Computed values

* rhombohedral Ir5Sr6O15 (No. 155): r2SCAN mean atoms-in-molecules (AIM) charge on Sr 1.64 e, mean atoms-in-molecules (AIM) charge on Ir 1.44 e, mean atoms-in-molecules (AIM) charge on O -1.14 e
* monoclinic USr2Cs3Te6 (No. 12): r2SCAN+rVV10 mean atoms-in-molecules (AIM) charge on Cs 0.76 e, mean atoms-in-molecules (AIM) charge on Sr 1.48 e, mean atoms-in-molecules (AIM) charge on U 1.81 e, mean atoms-in-molecules (AIM) charge on Te -1.17 e
* tetragonal ordered Pd3In0.75Ga0.25 (No. 123): r2SCAN mean atoms-in-molecules (AIM) charge on Pd -0.27 e, mean atoms-in-molecules (AIM) charge on In 0.85 e, mean atoms-in-molecules (AIM) charge on Ga 0.69 e
* hexagonal ReHfSi (No. 189): r2SCAN mean atoms-in-molecules (AIM) charge on Hf 1.65 e, mean atoms-in-molecules (AIM) charge on Re -0.98 e, mean atoms-in-molecules (AIM) charge on Si -0.67 e
* rhombohedral PdRh8La3 (No. 166): r2SCAN mean atoms-in-molecules (AIM) charge on La 1.47 e, mean atoms-in-molecules (AIM) charge on Rh -0.47 e, mean atoms-in-molecules (AIM) charge on Pd -0.66 e
* tetragonal SnCuP2 (No. 122): r2SCAN mean atoms-in-molecules (AIM) charge on Cu 0.30 e, mean atoms-in-molecules (AIM) charge on Sn 0.96 e, mean atoms-in-molecules (AIM) charge on P -0.63 e
* CrPaSb2O8 (Cmmm): r2SCAN+U mean atoms-in-molecules (AIM) charge on Cr 1.88 e, mean atoms-in-molecules (AIM) charge on Pa 2.96 e, mean atoms-in-molecules (AIM) charge on Sb 2.52 e, mean atoms-in-molecules (AIM) charge on O -1.24 e
* Ca9Sn3N2 (P-3m1): r2SCAN mean atoms-in-molecules (AIM) charge on Ca 1.31 e, mean atoms-in-molecules (AIM) charge on Sn -2.42 e, mean atoms-in-molecules (AIM) charge on N -2.03 e